Computed values

| Crystal | Symmetry | System | Functional | Remark | Result |
|---|---|---|---|---|---|
| trigonal SnPt<sub>2</sub>SSe<sub>5</sub> | P3m1 | (0001) plane strained biaxially by -3.6% | rev-vdW-DF2 | - | energy relative to the unstrained cell 26.66 meV/atom; mean in-plane stress, positive in tension -5.431 GPa |
| orthorhombic InAl<sub>2</sub>As<sub>3</sub> | Imm2 | uniaxially strained by +1% along [001] | GFN1-xTB (tight binding) | - | energy relative to the unstrained cell 0.239 meV/atom; uniaxial stress, positive in tension 0.346 GPa |
| rhombohedral La<sub>5</sub>Y<sub>3</sub>Sb<sub>8</sub> | R-3m | (0001) plane strained biaxially by +2.25% | HSE06 | - | energy relative to the unstrained cell 9.434 meV/atom; mean in-plane stress, positive in tension 2.050 GPa |
| tetragonal MgZrF<sub>6</sub> | P4/mmm | (001) plane strained biaxially by +0.8% | OFR2 | - | energy relative to the unstrained cell 1.239 meV/atom; mean in-plane stress, positive in tension 2.002 GPa |
| triclinic SrCaTi<sub>4</sub>O<sub>10</sub> | P1 | (100) plane strained biaxially by -2% | r²SCAN | - | energy relative to the unstrained cell 7.037 meV/atom; mean in-plane stress, positive in tension -4.214 GPa |
| rhombohedral CdCN<sub>2</sub> | R-3m | +3.6% shear, axes [11-20] and [0001] | GGA-PBEsol | - | energy relative to the unstrained cell 0.632 meV/atom; shear stress 0.434 GPa |
| tetragonal Fe<sub>2</sub>Co<sub>3</sub>Cu<sub>3</sub> | P-4m2 | uniaxially strained by -2% along [110] | EAM (force field) | - | energy relative to the unstrained cell 2.163 meV/atom; uniaxial stress, positive in tension -3.175 GPa |
| W2Mo2SeTe7 | P3m1 | -1% uniaxial strain along [1-100] | r2SCAN+rVV10 | - | energy relative to the unstrained cell 1.080 meV/atom; uniaxial stress, positive in tension -1.337 GPa |
| rhombohedral graphite (C) | - | [1-100] axis strained by +2.4%, remaining dimensions unchanged | rev-vdW-DF2 | - | energy relative to the unstrained cell 15.80 meV/atom; uniaxial stress, positive in tension 23.83 GPa |
| tetragonal Ba<sub>2</sub>ZnF<sub>6</sub> | I4/mmm | (110) plane strained biaxially by -2% | AM05 | - | energy relative to the unstrained cell 3.652 meV/atom; mean in-plane stress, positive in tension -2.055 GPa |
| monoclinic Cd<sub>3</sub>Hg<sub>2</sub>ZnTe<sub>6</sub> | Cm | (001) plane strained biaxially by -3% | Stillinger-Weber (force field) | - | energy relative to the unstrained cell 14.37 meV/atom; mean in-plane stress, positive in tension -2.360 GPa |
| trigonal CdZn<sub>2</sub>SeTe<sub>2</sub> | P3m1 | uniaxially strained by +1.5% along [11-20] | GGA-PBEsol | - | energy relative to the unstrained cell 0.973 meV/atom; uniaxial stress, positive in tension 0.787 GPa |
| A15 V<sub>3</sub>Al | - | (001) plane strained biaxially by +1.5% | SevenNet-l3i5 (machine-learned potential) | - | energy relative to the unstrained cell -13.65 meV/atom; mean in-plane stress, positive in tension -2.741 GPa |
| monoclinic In<sub>5</sub>AlP<sub>4</sub>Sb<sub>2</sub> | Cm | [010] axis strained by +1%, remaining dimensions unchanged | r²SCAN | - | energy relative to the unstrained cell 0.901 meV/atom; uniaxial stress, positive in tension 1.065 GPa |
| orthorhombic ZrIrCo | Imma | (010) plane strained biaxially by -0.5% | PET-OMat-S (machine-learned potential) | - | energy relative to the unstrained cell 0.858 meV/atom; mean in-plane stress, positive in tension -1.850 GPa |
| orthorhombic LaScO<sub>2</sub>Se | Cmcm | [100] axis strained by +3.6%, remaining dimensions unchanged | MACE-MPA-0 (machine-learned potential) | - | energy relative to the unstrained cell 12.08 meV/atom; uniaxial stress, positive in tension 5.777 GPa |
| tetragonal Ca<sub>2</sub>AuCu<sub>4</sub>As<sub>3</sub> | P-4m2 | (001) plane strained biaxially by +1.2% | GGA-PBEsol | doubtful | energy relative to the unstrained cell 1.519 meV/atom |
| Ag | - | (111) plane strained biaxially by +0.75% | HSE06 | doubtful: the k-mesh, or the interpolation on it, may be too coarse | energy relative to the unstrained cell -0.091 meV/atom; mean in-plane stress, positive in tension 0.293 GPa |
| hexagonal LaCuGe | P-6m2 | (0001) plane strained biaxially by +1.5% | MACE-MPA-0 (machine-learned potential) | - | energy relative to the unstrained cell 3.409 meV/atom; mean in-plane stress, positive in tension 1.593 GPa |
| monoclinic NiCu<sub>9</sub> | Cm | [001] axis strained by -3%, remaining dimensions unchanged | MACE-MPA-0 (machine-learned potential) | - | energy relative to the unstrained cell 6.852 meV/atom; uniaxial stress, positive in tension -6.363 GPa |
| tetragonal MoMnAs | P4/nmm | uniaxially strained by +3% along [100] | PET-OMat-S (machine-learned potential) | - | energy relative to the unstrained cell 2.084 meV/atom; uniaxial stress, positive in tension 1.568 GPa |
| orthorhombic HfZrV<sub>6</sub>Ge<sub>4</sub> | Amm2 | (001) plane strained biaxially by +2.4% | GGA-PBEsol | - | energy relative to the unstrained cell 15.48 meV/atom; mean in-plane stress, positive in tension 6.598 GPa |
| rhombohedral V<sub>6</sub>Ru<sub>7</sub> | R-3m | uniaxially strained by -0.75% along [0001] | PET-OMat-S (machine-learned potential) | - | energy relative to the unstrained cell 0.418 meV/atom; uniaxial stress, positive in tension -1.248 GPa |
| Si-III | - | uniaxially strained by +2.4% along [001] | GFN1-xTB (tight binding) | - | energy relative to the unstrained cell 4.434 meV/atom; uniaxial stress, positive in tension 2.893 GPa |
| monoclinic La<sub>2</sub>Mo<sub>4</sub>O<sub>15</sub> | P2<sub>1</sub>/c | (001) plane strained biaxially by +1% | r²SCAN | - | energy relative to the unstrained cell 0.791 meV/atom; mean in-plane stress, positive in tension 0.870 GPa |
| Sr2NiAuAl4 | Amm2 | -1% biaxial strain in the (001) plane | r²SCAN | doubtful | energy relative to the unstrained cell 2.101 meV/atom |
| MoCoNi2Si5 | Imm2 | +2% biaxial strain in the (100) plane | PET-OMat-S (machine-learned potential) | - | energy relative to the unstrained cell 7.338 meV/atom; mean in-plane stress, positive in tension 4.332 GPa |
| monoclinic Ca<sub>4</sub>Sn<sub>2</sub>S<sub>3</sub>O<sub>5</sub> | Pm | (001) plane strained biaxially by -1% | GGA-PBEsol | - | energy relative to the unstrained cell 1.785 meV/atom; mean in-plane stress, positive in tension -1.508 GPa |
| orthorhombic Mg<sub>2</sub>Hf<sub>2</sub>SbAs | Cmcm | +1% (001) biaxial strain, out-of-plane dimension fixed | PET-OMat-S (machine-learned potential) | - | energy relative to the unstrained cell 2.361 meV/atom; mean in-plane stress, positive in tension 1.680 GPa |
| trigonal CsPbInCl<sub>6</sub> | P312 | (0001) plane strained biaxially by +1.5% | r²SCAN | - | energy relative to the unstrained cell 1.259 meV/atom; mean in-plane stress, positive in tension 0.392 GPa |
| triclinic C<sub>6</sub>H<sub>6</sub>N<sub>4</sub>O<sub>2</sub> | P-1 | (001) plane strained biaxially by -1.5% | r2SCAN+D3(BJ) | - | energy relative to the unstrained cell 0.404 meV/atom; mean in-plane stress, positive in tension -0.456 GPa |
| Cd2Ga2O5 | R3m | +5.4% shear strain between [0001] and [11-20] | r²SCAN | - | energy relative to the unstrained cell 2.305 meV/atom; shear stress 1.061 GPa |